First-principles data

Q: What does r2SCAN+U give for FeCoCsO4 [P63]?
A: The average volume per atom is 18.3 Å^3/atom.

Task: estimate the HSEsol result for AlRbTeS [Cc].
Answer: theoretical E_gap 3.67 eV

Task: estimate the PBE result for Sc3CaO5 [C2/m].
Answer: formation energy per atom -3.26 eV per atom

Task: estimate the r²SCAN result for Ru2YO6 [P-31m].
Answer: formation energy per atom -1.89 eV per atom

Q: What does r2SCAN+D4 give for C2N4SeS [Pc]?
A: The formation energy per atom is 0.44 eV per atom.

Q: What does PBE give for ZnMgGd2 [P4/mmm]?
A: The magnetization M is 3.74 μ_B/atom.

Q: What does HSE06+D3 give for EuB2O3F2 [P31m]?
A: The average volume per atom is 9.8 Å^3/atom.

Q: What does r²SCAN give for AuCu4Sc [F-43m]?
A: The bulk modulus is 145 GPa.

Q: What does r²SCAN give for Ir2KSi2 [I4/mmm]?
A: The mass density is 8.60 g/cm3, the cohesive energy Ec is 5.44 eV per atom and the electronic DOS g(EF) is 0.40 per eV per atom.

Task: estimate the constrained RPA (on PBEsol's bands without spin) result for CsNaNi2F6 [Amm2].
Answer: partially screened Coulomb interaction U of the frontier d bands (cRPA) 8.0 eV, Hund's exchange JH of the frontier d bands from constrained RPA 0.65 eV, U/W (cRPA, frontier d bands) 3.41 and energy cost of moving an electron between two ions divided by the hopping broadening of its orbitals 4.91

Task: estimate the PBE result for antimony sesquioxide [P3].
Answer: magnetization M 0.00 μ_B/atom

Task: estimate the r²SCAN result for CuMoTi2Zr2 [P4/mmm].
Answer: formation energy per atom -0.05 eV per atom

Q: What does r²SCAN give for CmRu2Si2 [I4/mmm]?
A: The formation energy per atom is -0.90 eV per atom.

Q: What does rev-vdW-DF2 give for LiGeCl3 [R3c]?
A: The mass density is 2.61 g/cm3 and the energy relative to the most stable decomposition products is 3 meV atom⁻¹.

Q: What does HSE06 give for Si2O3ClF [R3m]?
A: The theoretical E_gap is 7.36 eV.

Task: estimate the r²SCAN result for FrIO4 [I41/a].
Answer: theoretical direct band gap 3.39 eV